missing nitrogen atom near the interface of Al0.25Ga0.75N coherently grown on GaN(0001), d = 1.6 Å into GaN, interface 1: Ga-polar GaN(0001)/Al0.25Ga0.75N | hybrid DFT (HSE06) (remark: one site in one model; shallow levels aren't counted) | thermodynamically stable charge state for E_F at the GaN valence band maximum 3 e | charge state with the lowest formation energy for E_F at the CBM of GaN -1 e
the gas-phase dissociative ionization e⁻ + SeH(NHMe) → Se(NHMe)⁺ + H + 2 e⁻ | ωB97M-V//ωB97X-D3(BJ) (remark: not checked against measurements) | 0 K thermochemical limit for the reaction 10.83 eV
gas-phase reaction SiI3OCH(CH2N(CH3)2)(CH3) → SiI2OCH(CH2N(CH3)2)(CH3) + I | CCSD(T)//PBE0-D3(BJ) | Δ_rH(298 K) 253.7 kJ/mol
bare C54-TiSi2(001), reaction Hf(NMe2)4 → C8H23HfN4* + H* (by C-H scission; Hf(NMe2)4 = tetrakis(dimethylamido)hafnium) at a full inhibitor layer of butanethiol (bound by BuSH → C4H9S* + H*; 5.1 per nm²), 1.57 nm² cell | r2SCAN+rVV10 (remark: not checked against measurements; a higher saddle may lie on the way; an unconfirmed saddle; the slab has a lower form) | energy of the transition state with respect to the separated reactants 2.74 eV | activation barrier from the adsorbed state 3.32 eV | shift of the transition-state energy by the inhibitor, inhibited less uninhibited surface, each at its best site 5.20 eV
reaction Ti(NH2)CpCl2* → Ti(HCl)Cp(NH)Cl* on N/Ti-terminated TiN(100) | RPBE//rev-vdW-DF2 (remark: this method puts whole depositions too far uphill) | reaction energy at infinite separation of the adsorbed species 3.16 eV
aqueous CH3S⁻, singlet; ligand, in any protonation state: methanethiolate | B3LYP-D4/C-PCM with no outer waters | largest harmonic vibrational wave number ν̃ 3065 cm^-1
InP (space group F-43m, #216), shear plane (001), shear direction [110], remaining stresses zero | DFT (r2SCAN) | true shear stress τ at γ = 1.4% 0.64 GPa | true shear stress τ at γ = 3.5% 1.60 GPa | true shear stress τ at γ = 7% 3.16 GPa | true shear stress τ at γ = 10.5% 4.66 GPa | true shear stress τ at γ = 14% 6.04 GPa | true shear stress τ at γ = 17.5% 7.27 GPa
a-InGaZnO4 obtained at a quenching rate of 3 K ps⁻¹, metal with a share of the trapped electrons at an O vacancy (charge 0) | HSE06 on r2SCAN geometries (remark: such values missed their lab check; a learned potential made the glass; some sites may ionize in a larger cell; some sites include a lasting rearrangement of the glass) | average absolute value of e²qQ/h (C_Q) for ⁶⁷Zn at 11 such sites occupied by zinc 16.9 MHz | smallest magnitude of C_Q = e²qQ/h for ⁶⁷Zn among 11 sites where the species is Zn 11.0 MHz | upper end of the range of ⁶⁷Zn C_Q magnitudes across 11 sites occupied by zinc 24.1 MHz | site-to-site variation in the absolute ⁶⁷Zn quadrupole coupling constant C_Q (1σ, 11 zinc sites) 4.4 MHz
gas-phase reaction InMe2(NC4H8) → InMe2 + NC4H8, NC4H8: pyrrolidino | r2SCAN-D4//PBE0-D3(BJ) (remark: not checked against measurements) | enthalpy of bond dissociation at 298 K 229.8 kJ/mol
AlF adsorbed on W(110), supercell area of 1.14 nm² | rev-vdW-DF2 | work function for an areal density of 10.5 adsorbates per nm² 5.13 eV | mean atoms-in-molecules (Bader) net charge per adsorbate at 10.5 per square nanometre 0.55 e | work function for an areal density of 11.4 adsorbates per nm² 5.17 eV | mean atoms-in-molecules (Bader) net charge per adsorbate at 11.4 per square nanometre 0.62 e | work function for an areal density of 12.3 adsorbates per nm² 5.48 eV | mean atoms-in-molecules (Bader) net charge per adsorbate at 12.3 per square nanometre 0.63 e
amorphous Al2O3 with 7.2 OH per 100 Å² of surface, full inhibitor layer of pyridine (bound by pyridine → pyridine*), lateral cell area 1.11 nm², 0.9 molecules per square nanometre | transition-state theory on r2SCAN+rVV10 (remark: this method missed its lab check on layers' densities and losses; one more molecule would fit; one patch of a glass that a learned potential made; the slab has a lower form) | log10 of the molecular desorption rate constant in s⁻¹ at 150 °C 1.4 | log10 of the molecular desorption rate constant in s⁻¹ at 250 °C 4.4 | log10 of the molecular desorption rate constant in s⁻¹ at 350 °C 6.5 | log10 of the molecular desorption rate constant in s⁻¹ at 450 °C 7.9
gaseous PHF, name: fluorohydridophosphorus | ωB97M-V without VV10//ωB97X-D3(BJ) | electric dipole moment 1.09 D
body-centered cubic Mo, Nb(Mo) center | DFT (PBEsol) (remark: this method missed its lab check) | formation energy change ΔE_form for a -1.5% hydrostatic change in cell volume 50 meV | formation energy change ΔE_form for a +1.5% hydrostatic change in cell volume -50 meV | ΔE_f at -2% biaxial strain in the (110) plane 74 meV | ΔE_f at +2% biaxial strain in the (110) plane -70 meV | formation energy relative to the unstrained crystal at -1% strain under [100] uniaxial stress 17 meV | formation energy relative to the unstrained crystal at +1% strain under [100] uniaxial stress -16 meV
gaseous SbBr, name: antimony monobromide | ωB97M-V//ωB97X-D3(BJ) | energy of the optimised cation relative to the vertically ionised molecule -0.08 eV | E(anion, optimized) − E(anion, neutral geometry) -0.12 eV
low-k organosilicate glass (SiCOH) with a 2:3 CH3:Si ratio (Si27C18O45H54 supercell), one HCl molecule, at the bottleneck in one periodic cell, closest contact 1.99 Å between H of the gas and O of the glass, opening centred 1.39 Å from the nearest atom of the undisturbed structure | r2SCAN+rVV10 (remark: not checked against measurements; the glass is a bond-switching model) | E_a for permeation (highest transition state on the easiest route through the glass vs. the free gas) 0.44 eV | activation energy for diffusion, from the most stable site to the top of the easiest path through the glass 0.85 eV | zero-point energy correction to the permeation barrier 0.06 eV
wurtzite AlN co-doped with Zn (12.5% of cation sites) and Hf (12.5% of cation sites), unstressed, one Al36Zn6Hf6N48 SQS, +P to −P along the lowest unconstrained path located, 48 f.u. switched | r2SCAN+rVV10 | volume per cation site at the transition state 22.33 Å³ | saddle-point c/a ratio 1.555 | calculated E_gap (at the transition state) 2.08 eV
α-PbO2-type SnO2, stress-free, space group Pbcn | r2SCAN+rVV10 (remark: not checked against measurements; the α-PbO2-type cell's phonons weren't tested) | smallest lattice constant 4.722 angstrom | middle value of the three lattice constants 5.230 angstrom | length of the longest cell axis 5.732 angstrom | V_cell/Z 35.39 Å³ | maximum deviation of the atoms from their ideal crystallographic positions 0.08 angstrom
amorphous indium zinc oxide with an atomic In:Zn ratio of 1:2, Zn atom (bonded to 4 O; 2.55 Å from the defect) at interstitial H (charge +1; as a hydroxyl; nearest metals Zn at 2.4 Å, Zn at 2.6 Å, Zn at 2.6 Å, In at 2.7 Å and In at 2.8 Å) | HSE06 on r2SCAN geometries (remark: such values missed their lab check; a learned potential made the glass) | ⁶⁷Zn quadrupole coupling constant (C_Q) 15.3 MHz
gaseous HfMe4 | PBE0-D3(BJ) | molecular dipole moment 0.00 D | energy of the highest-lying occupied molecular orbital -7.42 eV | calculated E_LUMO − E_HOMO 7.04 eV | ZPE correction to the electronic energy 354.0 kJ/mol | standard molar entropy S°_m(298 K) 434 J/(mol K) | harmonic wavenumber of the most intense infrared absorption 539 cm^-1
dissociation of adsorbed CH3C(N)NC(CH2)O into adsorbed CH3C(N)NCCH2 and O on Cu(111) | rev-vdW-DF2 (remark: this method missed its lab check) | forward activation barrier from the adsorbed reactant 1.41 eV
gas-phase reaction Sr(NMe2)2 → Sr(NMe2) + NMe2 | a collision-limit estimate on ωB97M-V//PBE0-D3(BJ) (remark: not checked against measurements) | upper-bound log10 k(p→∞) at 200 °C, with k in s⁻¹ -8.8 | upper-bound log10 k(p→∞) at 300 °C, with k in s⁻¹ -3.9 | upper-bound log10 k(p→∞) at 400 °C, with k in s⁻¹ -0.5
the gas-phase dissociative electron attachment e⁻ + Ta(NMe2) → Ta + NMe2⁻ | B2GP-PLYP-D3(BJ)//ωB97X-D3(BJ) (remark: not checked against measurements; spin-contaminated; an atom's spin-orbit lowering may be too small) | 0 K thermochemical limit for the reaction 3.15 eV
the second transition state in the aqueous cleavage of the Si-N bond of Si(OH)2F-NHSiH3 (a cluster model of silicon nitride) by OH⁻, 3 further explicit waters, etchant at 1 mol/L, associative path; at this point: H transfer | ωB97M-V/SMD//B3LYP-D4 | Wiberg bond index of the Si–N bond to the leaving group 0.49 | IAO partial charge of the central Si 1.88 e | net atomic charge of the leaving N from IAO population analysis -1.05 e
gas-phase negative ion formation via e⁻ + RuOF3 → RuOF2⁻ + F | r2SCAN-D4//ωB97X-D3(BJ) (remark: not checked against measurements) | 0 K thermochemical limit for the reaction 1.03 eV